Computed values

At the DFT-r2SCAN level, the Y-Pd-Cu-Sn compound Y$_{2}$Pd$_{3}$CuSn$_{4}$ in P$\bar{4}$m2, no. 115 shows a lightness (L*) of 75, a CIE a* of 1, a CIELAB b* of 5 and a chroma C* of 5.
According to r2SCAN+U, Sr2NiIrO6 in Fm-3m has a Ni-projected spin moment magnitude from a calculation with spin-orbit coupling of 1.72 μ_B, an Ir-projected spin moment magnitude from a calculation with spin-orbit coupling of 1.09 μ_B and an O-projected spin moment magnitude from a calculation with spin-orbit coupling of 0.19 μ_B.
At the DFT-r2SCAN level, Sc$_{2}$Ir$_{5}$AlSi$_{2}$ (scandium iridium aluminum silicide) in P4/mbm, no. 127 shows a bulk resistivity times mean free path along the axis where the product is largest of 81.4 ×10⁻¹⁶ Ω m².
At the DFT-r2SCAN level, TiFeGe$_{2}$ (titanium iron germanide) in Pbam, no. 55 shows a mean Ti Bader volume of 10.7 Å^3, a mean Fe Bader volume of 11.8 Å^3 and a mean Ge Bader volume of 17.6 Å^3.
At the DFT-r2SCAN level, NaPbBrF$_{2}$ in P4mm, no. 99 shows an ab-plane effective electron mass of 0.42 m0 and an electron effective mass m$_{e}$* along the c direction of 1.0 m0.
At the DFT-r2SCAN level, the La-Cu-Au-Al compound La$_{2}$CuAu$_{4}$Al$_{3}$ in P$\bar{4}$m2, no. 115 shows an interband ε$_{2}$ at 3 eV of 7.0 and an interband ε$_{2}$ at 5 eV of 7.5.
According to DFT-r2SCAN, the Sc-Rh-Au compound Sc$_{2}$Rh$_{3}$Au$_{3}$ in Pmmm, no. 47 has a Sc 3d partial density of states at the Fermi level per eV per Sc atom of 0.38, a Rh 4d partial density of states at the Fermi level per eV per Rh atom of 1.38 and an Au 5d partial density of states at the Fermi level per eV per Au atom of 0.24.
At the DFT-r2SCAN level, the Ca-Ag-Au-Zn compound Ca$_{2}$AgAu$_{3}$Zn$_{4}$ in P$\bar{4}$m2, no. 115 shows a G of 15.6 GPa, an elastic modulus of 43.9 GPa, a Poisson's ratio ν of 0.40, a ρ$_{calc}$ of 8.70 g cm⁻³, a bulk modulus under hydrostatic loading of 74.6 GPa and an A$_{U}$ of 1.5.